Computed values

Within DFT (r2SCAN), AlSb:C (F-43m, N_C = 5.4×10²⁰ cm⁻³, 3.12% of Sb sites) (ordered neutral dopants, r2SCAN+rVV10 lattice parameters of the pristine host, spin-orbit coupling neglected) (remark: not checked against measurements) is found to have a Fermi level below the valence band edge of 0.144 eV and a Fermi level below the conduction band edge of 1.558 eV.
An O atom (bonded to 4 Ga; 3.14 Å from the defect) at interstitial H (charge +1; as a hydroxyl; nearest metals Ga at 2.3 Å, Ga at 2.6 Å, Ga at 2.7 Å, Ga at 2.7 Å and Ga at 2.9 Å) in amorphous Ga2O3 was studied in HSE06 on r2SCAN geometries (remark: such values missed their lab check; a learned potential made the glass), where its quadrupole coupling C_Q of ¹⁷O equals 1.64 MHz.